Calculated properties

With r²SCAN, we obtain for a neutral vacancy on the O sublattice (3-fold site) in ZrO2 (zirconia) in Pca21 (supercell size: 24 atoms, chemical potential limit: Zr-rich) a formation enthalpy of 0.96 eV.
Calculations on BaCaHfO6Zr in I-4 with LDA (remark: doubtful: it includes the strain energy of another functional's geometry) yield an energy relative to the composition-weighted average of BaCaZr2O6 and BaCaHf2O6 in their I-42m forms of 0.149 meV per atom.
Calculations on PtRu2 in Immm with LDA+SOC yield a DOS within ~0.2 eV of E_F of 0.868 states/eV per atom and a ⟨v_F⟩ of 4.410 10⁵ m/s.
With PBEsol, we obtain for neutral interstitial O in Pb3STe2 in I4/mmm (30-atom cell, μ_i = μ_i(pure element)) a formation enthalpy of 0.71 eV.
Calculations on the (11-20) face of delta-tungsten mononitride (slab thickness = 10.0 Å) with MACE-MPA-0 (machine-learned potential) yield a surface energy σ of 2.25 J/m².
Calculations on Ga5InN6 in R3 with SCAN yield a computed width of the largest electronic gap close to E_F of 1.690 eV and a computed gap between the highest occupied and lowest unoccupied levels of 1.690 eV.
With MEAM (force field), we obtain for the (110) surface of B2 PtAl in Pm-3m (6.6 Å film) a surface energy σ of 1.87 J/m².
Calculations on the (11-20) face of MgO4Zn3 in P3m1 (slab thickness = 8.2 Å) with PBE yield a surface energy σ of 0.99 J/m².
With PBEsol, we obtain for a neutral Ni vacancy (next to 2 Co, 2 Fe and 8 Ni) in FeCoNi6 in P4/mmm (32-atom cell) a DOS within ~0.4 eV of E_F of 1.151 states/eV per atom, a spin polarisation of the electronic states near the Fermi level of -66.83 %, a total magnetic moment per cell of 33.45 Bohr magnetons and a highest spin moment of any atom of 2.846 Bohr magnetons.
Calculations on S2Sb4Se3Te in Cm with LDA (remark: doubtful: it includes the strain energy of another functional's geometry) yield an energy relative to the composition-weighted average of Sb4Se3Te3 and Sb4Se3S3 in their P-1 forms of -13.42 meV per atom.
With WC, we obtain for a (101) film of NiFe (about 8 Å thick, with Ru for the outermost Fe) a DOS within ~0.2 eV of E_F of 1.207 states/eV per atom, a spin polarisation of the electronic states near the Fermi level of -9.03 % and a highest spin moment of any atom of 2.643 Bohr magnetons.
Calculations on the (111) face of L12 Co3Ta in Pm-3m (slab thickness = 4.1 Å) with LDA (VWN) yield a DOS within ~0.2 eV of E_F of 1.889 states/eV per atom.
Calculations on the (110) face of Ni2TiW in P4/mmm (slab thickness = 3.7 Å) with r2SCAN+rVV10 yield a DOS within ~0.2 eV of E_F of 1.085 states/eV per atom and a highest spin moment of any atom of 0.000 Bohr magnetons.
Calculations on the (11-20) face of Mg4SSe3 in R3m (slab thickness = 6.2 Å) with HSE06 yield an IP of 6.61 eV.
Calculations on a two-dimensional crystal of HfSeTe in P3m1 (1 ML) with PBE+D3(BJ) yield a heat of formation of -0.95 eV atom⁻¹.
With HSE06, we obtain for a two-dimensional crystal of InS2Se2Ta in Pm (1 ML) a computed lowest direct band-gap energy E_dir of 0.853 eV.
Calculations on a neutral Bi-on-vanadium antisite defect in BiMg2O6V in Pnma (40 atoms per supercell) with PBE yield a mean radial shift ⟨Δr⟩ of the defect's first neighbours (negative if inward) of 0.213 Å and a largest displacement magnitude among host-lattice atoms of 0.661 Å.
Calculations on a S dopant on a Cl site in ClHNa2 in R-3m (biaxially strained by -0.8% in the (0001) plane ({111} in cubic notation), substituted fraction 1/7) with PW91 yield a total magnetic moment per cell of 1 Bohr magnetons and a highest spin moment of any atom of 0.386 Bohr magnetons.
Calculations on a N dopant on an O site (site 2 of 3) in alpha-cadmium orthotellurate (doped with 8.33% nitrogen) with PBEsol yield a lattice parameter a of 5.540 Å, a cell length b of 5.664 Å, a unit-cell edge length c of 9.794 Å, an average distance from the impurity site to its closest neighbour of 2.013 Å and a volumetric strain based on volume per atom of 0.776 %.
Calculations on CNbTa in P3m1 with SevenNet-l3i5 (machine-learned potential) yield a compression modulus of 220 GPa.
With vdW-DF, we obtain for the (010) face of O6Pb2VY in Amm2 (slab thickness = 6.2 Å) a CBM depth below vacuum of 2.64 eV.
Calculations on the (100) face of PtSi2Ti in Pmn21 (slab thickness = 4.0 Å) with PBEsol yield a surface energy σ of 1.36 J/m².
With LDA, we obtain for a neutral vacancy on the Al sublattice (site 3 of 3) in Al6TaTi in Cmmm (32-atom cell, μ_i = μ_i(pure element)) a formation enthalpy of 2.42 eV.
With r²SCAN, we obtain for the (110) face of B2 MgSc in Pm-3m (slab thickness = 15.1 Å) an average nearest-neighbor distance of 3.089 Å, a film thickness (nucleus to nucleus) of 13.01 Å and a shortest nearest-neighbor distance of 3.045 Å.